Simulation summary

[SevenNet-0 (machine-learned potential)] cubic Fe1 Ir3 in Pm3̄m, point defect Bi_Fe, 1/8 substitution: substitution energy = 2.6 eV
[PBEsol] tetragonal Ni2 Y1 Zn4 (100) surface in I4/mmm, t_film = 9.5 Å: surface energy γ = 1.5 J/m²
[LDA] tetragonal Ba2 Ca1 O4 Sr1 in P4/mmm: Debye temperature from elastic constants = 397.8 K
[rev-vdW-DF2] tetragonal C1 Hf1 N1 Zr1 in P4mm, neutral point defect V_Hf (next to 4 C and 2 N), 48-atom supercell, elemental reference states (remark: doubtful: it includes the strain energy of another functional's geometry): formation energy E_f = 6.4 eV